ωB97M-V/SMD//B3LYP-D4 gives the aqueous cleavage of the Si-O bond of Si(OH)2(O⁻)-OSiH3 (a cluster model of SiO2 in an alkali) by water (helped by H3PO4) (3 additional explicit water molecules, 1 M etchant, associative mechanism) (remark: this method missed its lab check) a largest free energy barrier at 25 °C measured from the reactants or any preceding minimum of 56.6 kJ mol⁻¹ and a log10(k_Eyring/s⁻¹) per bond at 25 °C with 1 mol/L etchant of 2.9.
ωB97M-V/SMD//B3LYP-D4 gives aqueous-phase silicon–oxygen bond scission by HF2⁻ in silicon oxynitride modeled as the Si(OSiH3)2(NH2)-OSiH3 cluster (microsolvated by 3 extra waters, 1 mol/L etchant, associative route, not the most favorable path found) (remark: this method missed its lab check) a largest free energy barrier at 25 °C measured from the reactants or any preceding minimum of 75.8 kJ mol⁻¹.